{"compound": "α-Al2O3", "space_group": "R-3c", "system": "germanium dopant on an aluminum site adjacent to an yttrium dopant on an aluminum site, charge -1, atom: Y with 9 O at 2.05 to 3.07 Å, part of the defect", "method": "PBEsol ΔSCF on r²SCAN geometries", "remark": "such values missed their lab check, which had only other elements", "core-level Y 3d binding-energy shift (relative to Y on Al's site at charge 0) [eV]": -0.43}